Calculated properties

amorphous GaZnO_x (Ga/Zn = 1/5), Zn atom (bonded to 4 O; 3.28 Å from the defect) at an O vacancy with one H 2.3 Å away (charge -1; as H on metal; the missing O was bonded to 2 Ga and 1 Zn; the metals nearest to the vacant site are Ga at 1.6 Å, Ga at 1.8 Å, Zn at 2.5 Å, Zn at 2.9 Å and Zn at 3.3 Å) by r2SCAN meta-GGA (remark: such values missed their lab check; a learned potential made the glass; metals trap two of the electrons, and in HSE06 such forms are almost never as stable as charge +1) -> zinc-67 quadrupolar coupling C_Q 23.6 MHz, electric-field-gradient (EFG) asymmetry η 0.07